Calculated properties

Formula & Space group & Case & Functional & Strain energy E$_{s}$ [meV per atom] & Applied uniaxial stress (σ > 0 for tension) [GPa] \\
\hline
BaPbTiSnO$_{6}$ & F$\bar{4}$3m & +2.4% uniaxial strain along [001], other dimensions held & PBE & 5.588 & 5.464 \\